Simulation summary

(10$\bar{1}$0)-oriented SrMg$_{2}$FeH$_{8}$ surface (P$\bar{3}$m1), 11.7 Å film / MS2 (remark: doubtful) / electron affinity: 1.8 eV
(11$\bar{2}$0)-oriented PbCdSSe surface (P3m1), 8.1 Å film / HSE06@PBE / electron affinity: 3.8 eV